First-principles data

| Compound | Symmetry | Case | Method | Result |
|---|---|---|---|---|
| TaSnS3Se | P3m1 | N on the S site (N_S) (site 2 of 3), 1/12 substitution | r2SCAN+D3(BJ) | lattice constant a 3.516 Å; lattice constant c 11.70 Å; mean distance from the doped site to its 3 nearest neighbours 2.119 Å; change in volume per atom -4.100 % |
| RuFeSi | Cmcm | (100) surface, 5.7 Å film | HSE06 | calculated band gap 0.00 eV |
| Ru2NiCu | P4/mmm | - | r2SCAN | lattice constant a 2.571 Å; lattice constant c 7.490 Å |
| Pd6AlSn2 | P-62m | - | r2SCAN | density of states within about 0.4 eV of the Fermi level 0.309 states/eV per atom |